Relaxed structures from a DFT study of these cases:
- a Si dangling bond (backed by two O and one Si) with P in place of the Si near the interface of SiO2 on Si(001) (model 2)
- a Si dangling bond (backed by two O and one Si) near the interface of SiO2 on Si(001) (model 2)

They can include metastable forms and reference structures, such as a clean host or a free molecule. Learned potentials proposed many of the starting structures, and made any amorphous part.

A periodic cell (H5O84PSi166, charge -2), relaxed in r2SCAN:
256
Lattice="12.1738 0 0 0 12.1738 0 0.0833 -0.0539 29.9199" pbc="T T T"
H 12.091 8.162 0.047
Si 9.054 6.939 0.225
Si 7.022 10.748 0.551
Si 4.097 5.24 0.681
O 7.846 7.942 0.654
Si 0.931 0.407 0.829
O 8.567 5.565 0.925
H 3.513 1.24 1.088
Si 10.056 3.01 1.09
O 3.851 6.793 1.06
Si 11.15 7.745 1.103
O 2.041 11.417 1.139
Si 4.901 1.756 1.222
Si 0.015 4.092 1.229
Si 10.908 11.638 1.258
O 2.982 9.097 1.872
Si 7.313 8.839 1.951
Si 6.137 0.05 2.224
Si 8.729 4.585 2.239
Si 1.134 2.329 2.304
Si 4.73 3.752 2.378
Si 3.537 7.651 2.422
Si 9.914 1.15 2.474
Si 12.052 6.063 2.471
Si 10.986 9.653 2.465
Si 2.508 10.558 2.458
Si 6.736 4.265 3.537
Si 5.586 7.999 3.507
Si 7.926 0.656 3.636
Si 9.025 9.181 3.623
Si 4.343 11.494 3.623
Si 2.957 2.993 3.693
Si 1.797 6.672 3.713
Si 10.263 5.457 3.82
Si 0.632 10.215 3.832
Si 11.637 1.808 3.877
Si 6.119 6.12 4.888
Si 3.676 1.158 4.986
Si 7.303 2.473 4.988
Si 4.935 9.707 5.017
Si 8.49 10.988 5.018
Si 2.391 4.832 5.058
Si 9.646 7.345 5.05
Si 0.045 12.101 5.136
Si 10.96 3.655 5.161
Si 1.216 8.426 5.178
Si 4.289 5.476 6.314
Si 1.89 0.556 6.427
Si 5.487 1.824 6.36
Si 9.104 3.025 6.431
Si 7.856 6.692 6.399
Si 3.101 9.089 6.409
Si 6.703 10.354 6.406
Si 10.332 11.53 6.413
Si 0.611 4.261 6.491
Si 11.502 7.877 6.453
Si 6.098 0.003 7.749
Si 4.879 3.656 7.728
Si 9.736 1.19 7.766
Si 1.248 2.39 7.778
Si 8.502 4.866 7.769
Si 12.148 6.081 7.828
Si 3.677 7.263 7.756
Si 7.281 8.522 7.767
Si 10.941 9.722 7.79
Si 2.478 10.913 7.782
Si 7.923 0.57 9.12
Si 11.579 1.771 9.125
Si 3.069 3.028 9.125
Si 6.687 4.242 9.135
Si 1.837 6.708 9.136
Si 5.467 7.909 9.137
Si 9.108 9.11 9.129
Si 0.62 10.327 9.124
Si 4.291 11.561 9.129
Si 10.32 5.452 9.16
Si 3.666 1.194 10.499
Si 7.29 2.377 10.471
Si 10.944 3.594 10.475
Si 2.45 4.864 10.468
Si 6.098 6.093 10.484
Si 9.73 7.308 10.5
Si 1.226 8.531 10.519
Si 4.875 9.747 10.496
Si 8.529 10.937 10.499
Si 12.192 12.127 10.522
Si 9.12 2.95 11.821
Si 0.605 4.24 11.799
Si 4.276 5.473 11.83
Si 1.856 0.55 11.883
Si 5.485 1.779 11.874
Si 7.915 6.721 11.862
Si 11.547 7.935 11.869
Si 3.047 9.176 11.871
Si 6.7 10.357 11.853
Si 10.363 11.495 11.879
Si 1.255 2.428 13.146
Si 8.506 4.812 13.101
Si 12.126 6.063 13.135
Si 9.711 1.125 13.217
Si 4.909 3.648 13.188
Si 3.692 7.327 13.155
Si 7.358 8.593 13.233
Si 10.982 9.713 13.335
Si 6.037 12.114 13.279
Si 2.434 10.934 13.352
Si 1.801 6.73 14.394
Si 11.599 1.787 14.457
Si 3.09 3.024 14.511
Si 6.741 4.261 14.54
Si 10.276 5.418 14.471
Si 5.523 7.945 14.521
Si 7.876 0.505 14.614
Si 9.148 9.148 14.72
Si 0.607 10.336 14.776
Si 4.268 11.482 14.764
Si 2.536 4.962 15.699
Si 10.961 3.588 15.79
Si 6.359 6.196 15.824
Si 7.396 2.433 15.856
Si 9.406 7.092 15.88
Si 12.157 0.136 16.027
Si 3.676 1.267 15.972
Si 1.158 8.342 15.993
Si 4.881 9.558 16.127
Si 8.485 10.967 16.17
O 7.877 6.627 16.448
Si 0.603 4.473 16.952
Si 4.227 6.022 17.016
Si 11.47 7.271 17.133
Si 10.097 0.265 17.249
Si 5.571 1.967 17.207
Si 9.343 2.584 17.188
Si 3.224 8.213 17.277
Si 1.804 0.914 17.355
O 12.129 5.847 17.614
Si 6.768 9.904 17.577
O 5.303 3.293 18.12
O 6.053 0.828 18.262
H 2.167 11.968 18.261
Si 1.47 3.008 18.517
O 11.268 8.026 18.561
O 9.121 3.352 18.659
Si 4.275 4.406 18.688
O 2.998 8.528 18.892
Si 6.038 11.58 19.018
O 2.887 3.64 19.07
O 9.889 10.155 19.203
Si 10.486 11.651 19.402
O 6.335 7.157 19.517
O 8.762 7.858 19.483
P 7.253 8.508 19.621
Si 10.206 8.635 19.578
O 4.536 11.378 19.627
O 0.486 2.917 19.813
O 12.057 11.654 19.873
O 4.92 4.967 20.074
Si 8.897 3.195 20.253
O 7.066 11.675 20.282
O 7.887 1.971 20.545
Si 2.944 8.336 20.492
O 9.654 0.07 20.669
Si 5.407 6.386 20.654
O 2.328 0.034 20.815
Si 8.12 0.449 21.041
O 10.311 2.887 20.974
O 8.242 4.494 20.983
O 4.099 7.29 20.986
O 1.449 7.904 20.951
O 10.955 8.642 21.005
Si 3.657 11.276 20.969
Si 11.895 2.737 21.209
O 3.234 9.743 21.218
Si 0.75 12.089 21.18
Si 12.199 7.894 21.724
O 0.154 1.289 21.786
O 11.726 6.351 21.802
O 6.323 6.012 21.946
O 4.552 11.725 22.232
O 0.129 3.827 22.318
Si 7.342 4.79 22.309
O 0.665 10.957 22.306
H 7.943 0.324 22.491
O 6.572 3.427 22.756
Si 12.016 5.271 22.955
O 0.121 8.608 23.189
O 8.251 5.218 23.588
Si 12.227 10.187 23.567
O 1.157 5.781 23.722
Si 4.596 0.009 23.772
O 4.963 1.576 23.763
O 10.715 10.73 23.787
O 10.818 5.299 24.024
Si 6.113 2.643 24.099
O 3.141 11.914 24.428
Si 9.428 4.782 24.62
O 5.71 11.395 24.622
O 9.557 3.167 24.723
O 7.337 1.85 24.822
O 8.205 10.633 24.764
O 0.966 10.478 24.88
O 3.244 5.216 25.011
O 5.614 6.348 24.965
O 6.321 8.874 24.951
Si 9.727 11.085 25.021
O 5.494 3.74 25.099
O 9.669 0.529 25.218
Si 1.659 5.4 25.195
Si 6.727 10.388 25.349
Si 8.84 1.907 25.439
Si 4.747 5.094 25.512
Si 2.388 10.971 25.497
O 0.985 3.972 25.608
Si 6.052 7.599 25.889
O 3.318 9.703 25.878
O 9.2 5.447 26.08
O 1.289 6.621 26.197
O 10.303 10.167 26.217
O 2.926 2.47 26.564
O 7.387 7.245 26.724
O 0.464 1.551 26.812
Si 1.385 2.91 26.777
O 4.858 7.907 26.934
O 2.152 11.747 26.891
O 8.778 2.222 27.016
O 6.673 10.534 26.976
O 4.723 5.162 27.125
H 3.629 2.639 27.202
Si 8.277 6.017 27.287
Si 3.735 9.001 27.289
O 12.019 8.502 27.487
Si 1.093 7.43 27.594
Si 11.121 9.871 27.572
Si 0.903 0.227 27.678
O 7.292 4.809 27.755
O 12 11.209 27.832
O 2.426 8.301 27.928
O 5.419 2.915 28.081
O 1.134 3.694 28.147
O 5.514 0.299 28.247
Si 5.76 4.506 28.166
O 4.42 10.064 28.31
Si 5.844 10.871 28.366
O 9.267 0.141 28.49
Si 8.878 1.714 28.537
O 9.15 6.579 28.528
O 0.92 6.275 28.728
O 9.996 9.784 28.753
Si 5.859 1.673 29.049
O 1.268 0.738 29.169
O 7.455 1.838 29.284
Si 1.304 4.783 29.313
O 9.89 2.638 29.387
O 5.485 5.127 29.618
Si 9.385 11.089 29.594
O 2.883 4.721 29.736

A periodic cell (H5O84PSi166, charge -1, net moment 1 μB), relaxed in r2SCAN:
256
Lattice="12.1738 0 0 0 12.1738 0 0.0833 -0.0539 29.9199" pbc="T T T"
H 12.107 8.168 0.053
Si 9.062 6.943 0.219
Si 7.024 10.745 0.547
Si 4.102 5.242 0.677
O 7.849 7.937 0.66
Si 0.932 0.405 0.825
O 8.585 5.568 0.928
H 3.52 1.233 1.103
Si 10.059 3.008 1.091
O 3.855 6.793 1.061
Si 11.158 7.748 1.1
O 2.042 11.417 1.142
Si 4.907 1.756 1.223
Si 0.021 4.093 1.226
Si 10.908 11.639 1.26
Si 7.314 8.839 1.948
O 2.984 9.096 1.88
Si 6.141 0.049 2.22
Si 8.731 4.585 2.237
Si 1.133 2.329 2.303
Si 4.733 3.753 2.377
Si 3.538 7.648 2.42
Si 9.917 1.148 2.479
Si 12.053 6.063 2.47
Si 10.989 9.652 2.467
Si 2.51 10.559 2.458
Si 6.737 4.266 3.537
Si 5.586 7.997 3.508
Si 7.928 0.656 3.638
Si 9.027 9.182 3.623
Si 4.347 11.493 3.621
Si 2.956 2.996 3.689
Si 1.796 6.671 3.711
Si 10.267 5.455 3.822
Si 0.634 10.216 3.832
Si 11.641 1.808 3.878
Si 6.124 6.12 4.894
Si 3.676 1.158 4.983
Si 7.305 2.473 4.991
Si 9.641 7.345 5.049
Si 4.936 9.707 5.018
Si 8.49 10.988 5.02
Si 2.391 4.832 5.057
Si 0.046 12.101 5.134
Si 10.965 3.653 5.162
Si 1.218 8.425 5.176
Si 4.29 5.475 6.314
Si 1.891 0.556 6.425
Si 5.487 1.823 6.357
Si 9.107 3.027 6.431
Si 7.855 6.694 6.404
Si 11.501 7.879 6.445
Si 3.102 9.088 6.409
Si 6.703 10.353 6.407
Si 10.333 11.532 6.411
Si 0.613 4.263 6.491
Si 6.096 0.004 7.746
Si 4.88 3.654 7.724
Si 9.737 1.188 7.766
Si 1.249 2.391 7.777
Si 8.501 4.867 7.77
Si 12.145 6.082 7.825
Si 3.678 7.263 7.753
Si 7.279 8.523 7.77
Si 10.939 9.722 7.788
Si 2.48 10.913 7.781
Si 7.922 0.573 9.118
Si 11.582 1.771 9.124
Si 3.068 3.029 9.123
Si 6.687 4.242 9.133
Si 1.835 6.708 9.131
Si 5.465 7.91 9.137
Si 9.108 9.111 9.13
Si 0.62 10.326 9.122
Si 4.291 11.563 9.127
Si 10.319 5.453 9.16
Si 3.666 1.194 10.499
Si 7.289 2.379 10.471
Si 10.944 3.592 10.472
Si 2.446 4.865 10.465
Si 6.097 6.092 10.483
Si 9.728 7.309 10.498
Si 1.225 8.529 10.516
Si 4.872 9.748 10.496
Si 8.528 10.938 10.498
Si 12.193 12.127 10.519
Si 9.118 2.95 11.82
Si 0.604 4.24 11.796
Si 4.273 5.474 11.827
Si 6.697 10.359 11.85
Si 1.857 0.554 11.883
Si 5.485 1.78 11.873
Si 7.913 6.721 11.86
Si 11.545 7.934 11.865
Si 3.045 9.178 11.873
Si 10.363 11.495 11.878
Si 1.252 2.43 13.147
Si 8.503 4.812 13.098
Si 12.124 6.062 13.135
Si 9.711 1.126 13.218
Si 4.905 3.648 13.183
Si 3.686 7.328 13.153
Si 7.354 8.593 13.227
Si 10.981 9.714 13.334
Si 6.035 12.116 13.274
Si 2.432 10.935 13.356
Si 1.796 6.732 14.393
Si 11.599 1.786 14.459
Si 3.086 3.026 14.509
Si 6.74 4.258 14.534
Si 10.274 5.414 14.468
Si 5.519 7.949 14.517
Si 7.873 0.505 14.61
Si 9.14 9.154 14.714
Si 0.602 10.339 14.777
Si 4.268 11.487 14.761
Si 2.538 4.968 15.697
Si 10.967 3.589 15.79
Si 6.356 6.194 15.817
Si 7.397 2.433 15.856
Si 9.401 7.095 15.869
Si 12.154 0.139 16.03
Si 3.673 1.27 15.972
Si 1.151 8.342 15.992
Si 4.875 9.557 16.128
Si 8.481 10.968 16.171
O 7.873 6.631 16.436
Si 0.608 4.475 16.958
Si 4.225 6.025 17.02
Si 11.465 7.271 17.134
Si 5.571 1.969 17.207
Si 9.345 2.587 17.191
Si 10.098 0.262 17.254
Si 3.216 8.216 17.284
Si 1.802 0.912 17.357
O 12.124 5.847 17.612
Si 6.762 9.91 17.578
O 5.308 3.303 18.108
O 6.05 0.828 18.259
H 2.165 11.959 18.253
Si 1.47 3.006 18.524
O 11.257 8.032 18.554
O 9.119 3.355 18.656
Si 4.277 4.405 18.691
O 3 8.529 18.895
Si 6.033 11.584 19.023
O 2.891 3.633 19.066
O 9.877 10.155 19.206
Si 10.48 11.648 19.411
O 6.331 7.159 19.516
O 8.755 7.857 19.48
P 7.248 8.507 19.616
Si 10.2 8.635 19.582
O 4.532 11.38 19.626
O 0.486 2.918 19.815
O 12.052 11.651 19.872
O 4.922 4.968 20.072
Si 8.895 3.196 20.254
O 7.066 11.675 20.28
O 7.883 1.972 20.536
Si 2.943 8.337 20.498
O 9.649 0.071 20.674
Si 5.406 6.386 20.658
O 2.323 0.031 20.809
O 1.446 7.906 20.948
Si 8.115 0.454 21.044
O 10.31 2.883 20.968
O 8.242 4.495 20.983
O 4.097 7.288 20.986
O 10.953 8.638 21.003
Si 3.654 11.279 20.972
Si 11.892 2.735 21.212
O 3.238 9.744 21.22
Si 0.747 12.086 21.181
Si 12.198 7.891 21.727
O 0.15 1.286 21.784
O 11.73 6.348 21.8
O 6.326 6.013 21.946
O 4.551 11.732 22.23
O 0.123 3.824 22.32
Si 7.344 4.79 22.312
O 0.664 10.953 22.305
H 7.933 0.331 22.493
O 6.573 3.426 22.755
Si 12.018 5.27 22.956
O 0.119 8.606 23.19
O 8.254 5.218 23.589
Si 12.226 10.184 23.569
O 1.161 5.776 23.72
Si 4.596 0.011 23.773
O 4.964 1.578 23.767
O 10.714 10.729 23.79
O 10.82 5.303 24.025
Si 6.116 2.643 24.101
O 3.139 11.912 24.427
Si 9.432 4.783 24.62
O 5.709 11.395 24.622
O 9.562 3.169 24.727
O 7.341 1.85 24.821
O 8.206 10.638 24.767
O 0.966 10.475 24.881
O 3.245 5.21 25.017
O 5.612 6.349 24.964
O 6.324 8.875 24.953
Si 9.728 11.086 25.023
O 5.501 3.74 25.104
O 9.673 0.53 25.222
Si 1.66 5.397 25.195
Si 6.727 10.389 25.349
Si 8.844 1.909 25.439
Si 4.75 5.094 25.513
Si 2.388 10.97 25.497
O 0.981 3.971 25.61
Si 6.053 7.599 25.889
O 3.32 9.703 25.88
O 9.204 5.448 26.081
O 1.288 6.617 26.197
O 10.304 10.17 26.222
O 2.922 2.461 26.562
O 7.387 7.244 26.726
O 0.459 1.549 26.816
Si 1.383 2.906 26.774
O 4.861 7.907 26.936
O 2.151 11.746 26.891
O 8.776 2.223 27.018
O 6.672 10.536 26.978
O 4.73 5.163 27.128
H 3.627 2.639 27.195
Si 8.28 6.019 27.284
Si 3.735 8.998 27.289
O 12.02 8.498 27.491
Si 1.094 7.428 27.591
Si 11.124 9.868 27.573
Si 0.902 0.225 27.677
O 7.302 4.81 27.764
O 12.002 11.206 27.844
O 2.427 8.298 27.929
O 5.427 2.916 28.084
O 1.138 3.689 28.148
Si 5.769 4.507 28.165
O 5.511 0.296 28.257
O 4.419 10.059 28.315
Si 5.839 10.869 28.362
O 9.275 0.143 28.492
Si 8.879 1.714 28.536
O 9.155 6.585 28.527
O 0.922 6.274 28.73
O 10 9.781 28.758
Si 5.863 1.672 29.048
O 1.271 0.738 29.169
O 7.458 1.828 29.291
Si 1.309 4.782 29.308
O 9.886 2.64 29.394
O 5.491 5.124 29.621
Si 9.388 11.088 29.59
O 2.885 4.718 29.743

A periodic cell (H5O84PSi166), relaxed in r2SCAN:
256
Lattice="12.1738 0 0 0 12.1738 0 0.0833 -0.0539 29.9199" pbc="T T T"
H 12.123 8.175 0.06
Si 9.068 6.948 0.212
Si 7.026 10.745 0.543
Si 4.108 5.244 0.674
O 7.851 7.931 0.665
Si 0.934 0.405 0.822
O 8.604 5.572 0.93
H 3.526 1.228 1.121
Si 10.06 3.005 1.092
O 3.864 6.796 1.062
Si 11.164 7.752 1.096
O 2.043 11.418 1.147
Si 4.911 1.757 1.224
Si 0.024 4.093 1.223
Si 10.908 11.64 1.262
Si 7.314 8.839 1.943
O 2.984 9.096 1.889
Si 6.146 0.05 2.216
Si 8.733 4.587 2.234
Si 1.132 2.331 2.302
Si 4.735 3.754 2.376
Si 3.539 7.646 2.419
Si 9.919 1.147 2.484
Si 12.053 6.064 2.467
Si 10.992 9.651 2.469
Si 2.512 10.56 2.459
Si 6.738 4.268 3.538
Si 5.586 7.995 3.51
Si 7.928 0.657 3.639
Si 9.03 9.183 3.624
Si 4.352 11.492 3.619
Si 2.955 3 3.685
Si 1.795 6.671 3.708
Si 10.272 5.453 3.824
Si 0.635 10.218 3.832
Si 11.645 1.808 3.879
Si 6.128 6.121 4.901
Si 3.676 1.158 4.981
Si 7.307 2.473 4.995
Si 9.636 7.344 5.048
Si 4.937 9.709 5.021
Si 8.49 10.988 5.021
Si 2.39 4.833 5.056
Si 0.047 12.101 5.133
Si 10.97 3.651 5.162
Si 1.22 8.425 5.172
Si 4.289 5.473 6.314
Si 1.893 0.557 6.423
Si 5.486 1.824 6.355
Si 9.11 3.029 6.431
Si 7.854 6.697 6.409
Si 11.499 7.881 6.437
Si 3.101 9.087 6.408
Si 6.703 10.353 6.41
Si 10.333 11.534 6.408
Si 0.615 4.265 6.491
Si 6.094 0.005 7.744
Si 4.88 3.653 7.722
Si 9.737 1.187 7.767
Si 1.249 2.392 7.776
Si 8.498 4.867 7.771
Si 12.14 6.083 7.822
Si 3.678 7.265 7.751
Si 7.277 8.524 7.774
Si 10.935 9.722 7.786
Si 2.481 10.913 7.779
Si 7.92 0.577 9.116
Si 11.584 1.771 9.123
Si 3.067 3.03 9.121
Si 6.686 4.243 9.132
Si 1.831 6.708 9.127
Si 5.463 7.91 9.139
Si 9.107 9.113 9.131
Si 0.619 10.325 9.12
Si 4.29 11.564 9.127
Si 10.318 5.455 9.161
Si 3.666 1.195 10.499
Si 7.288 2.381 10.471
Si 10.944 3.592 10.47
Si 2.441 4.867 10.463
Si 6.096 6.093 10.485
Si 9.725 7.31 10.497
Si 1.223 8.528 10.513
Si 4.868 9.749 10.498
Si 8.526 10.939 10.497
Si 12.194 12.126 10.516
Si 9.117 2.951 11.818
Si 0.602 4.241 11.795
Si 4.269 5.477 11.826
Si 6.695 10.36 11.848
Si 1.858 0.557 11.883
Si 5.484 1.782 11.872
Si 7.91 6.722 11.859
Si 11.543 7.932 11.861
Si 3.041 9.179 11.874
Si 10.363 11.495 11.877
Si 1.248 2.432 13.148
Si 8.5 4.814 13.097
Si 12.123 6.061 13.135
Si 9.711 1.127 13.217
Si 4.902 3.648 13.179
Si 3.681 7.329 13.153
Si 7.35 8.593 13.225
Si 10.979 9.715 13.332
Si 6.034 12.118 13.271
Si 2.429 10.936 13.359
Si 1.792 6.734 14.394
Si 11.598 1.785 14.459
Si 3.084 3.027 14.506
Si 6.739 4.256 14.53
Si 10.274 5.412 14.467
Si 5.516 7.953 14.515
Si 7.872 0.506 14.605
Si 9.133 9.159 14.711
Si 0.597 10.34 14.779
Si 4.269 11.489 14.759
Si 2.541 4.971 15.694
Si 10.971 3.588 15.788
Si 6.353 6.193 15.813
Si 7.399 2.434 15.855
Si 9.397 7.098 15.863
Si 12.151 0.14 16.032
Si 3.671 1.272 15.97
Si 1.144 8.343 15.995
Si 4.87 9.558 16.128
Si 8.477 10.97 16.171
O 7.87 6.632 16.425
Si 0.614 4.47 16.959
Si 4.223 6.027 17.024
Si 11.462 7.267 17.14
Si 5.571 1.97 17.206
Si 9.347 2.591 17.193
Si 10.096 0.261 17.257
Si 3.21 8.219 17.29
Si 1.801 0.908 17.357
O 12.123 5.841 17.603
Si 6.758 9.913 17.58
O 5.312 3.31 18.095
H 2.165 11.948 18.244
O 6.048 0.827 18.252
Si 1.472 2.999 18.528
O 11.248 8.013 18.563
O 9.12 3.36 18.653
Si 4.278 4.403 18.694
O 3.002 8.532 18.897
Si 6.027 11.587 19.026
O 2.895 3.624 19.06
O 9.883 10.15 19.194
Si 10.478 11.643 19.415
O 6.327 7.159 19.519
O 8.748 7.859 19.485
P 7.243 8.504 19.618
Si 10.197 8.632 19.589
O 4.527 11.383 19.623
O 0.485 2.913 19.813
O 12.051 11.655 19.867
O 4.923 4.965 20.071
Si 8.895 3.196 20.253
O 7.063 11.675 20.278
O 7.885 1.968 20.522
Si 2.941 8.339 20.504
O 9.643 0.061 20.675
Si 5.403 6.383 20.664
O 2.32 0.027 20.806
O 1.441 7.918 20.944
Si 8.111 0.454 21.044
O 10.31 2.877 20.961
O 8.242 4.493 20.982
O 4.091 7.282 20.985
O 10.948 8.639 21.009
Si 3.654 11.28 20.975
Si 11.892 2.732 21.214
O 3.247 9.743 21.223
Si 0.745 12.083 21.182
Si 12.196 7.893 21.73
O 0.149 1.283 21.784
O 11.735 6.348 21.797
O 6.326 6.011 21.947
O 4.552 11.74 22.229
O 0.123 3.824 22.316
Si 7.345 4.788 22.314
O 0.658 10.945 22.3
H 7.926 0.338 22.492
O 6.575 3.424 22.755
Si 12.02 5.27 22.954
O 0.117 8.604 23.194
O 8.255 5.217 23.589
Si 12.225 10.183 23.571
O 1.165 5.773 23.719
Si 4.596 0.014 23.774
O 4.963 1.581 23.771
O 10.714 10.73 23.792
O 10.822 5.305 24.021
Si 6.117 2.643 24.103
O 3.14 11.912 24.425
Si 9.435 4.785 24.619
O 5.71 11.397 24.623
O 9.564 3.17 24.73
O 7.343 1.85 24.822
O 8.207 10.64 24.772
O 0.967 10.476 24.881
O 3.243 5.202 25.026
O 5.608 6.353 24.962
O 6.324 8.877 24.955
Si 9.729 11.089 25.026
O 5.507 3.743 25.107
O 9.675 0.532 25.228
Si 1.659 5.394 25.195
Si 6.727 10.391 25.348
Si 8.845 1.91 25.439
Si 4.751 5.095 25.513
Si 2.388 10.97 25.495
O 0.975 3.971 25.614
Si 6.051 7.601 25.888
O 3.32 9.704 25.882
O 9.208 5.451 26.08
O 1.286 6.615 26.197
O 10.306 10.173 26.227
O 2.917 2.446 26.558
O 7.385 7.242 26.727
O 0.454 1.549 26.82
Si 1.382 2.902 26.771
O 4.862 7.908 26.939
O 2.15 11.745 26.891
O 8.774 2.224 27.021
O 6.67 10.539 26.98
O 4.737 5.165 27.13
H 3.629 2.645 27.177
Si 8.283 6.021 27.28
Si 3.733 8.996 27.289
O 12.019 8.496 27.496
Si 1.095 7.426 27.589
Si 11.127 9.867 27.573
Si 0.902 0.224 27.676
O 7.311 4.81 27.77
O 2.427 8.295 27.931
O 12.004 11.204 27.856
O 5.433 2.917 28.085
O 1.149 3.684 28.151
Si 5.776 4.508 28.163
O 5.505 0.294 28.267
O 4.416 10.056 28.32
Si 5.833 10.867 28.359
O 9.282 0.145 28.496
Si 8.878 1.715 28.535
O 9.158 6.589 28.524
O 0.924 6.273 28.733
O 10.003 9.779 28.764
Si 5.865 1.673 29.046
O 1.272 0.738 29.171
O 7.459 1.818 29.298
Si 1.314 4.782 29.302
O 9.881 2.641 29.401
O 5.497 5.121 29.623
Si 9.391 11.087 29.586
O 2.885 4.717 29.756
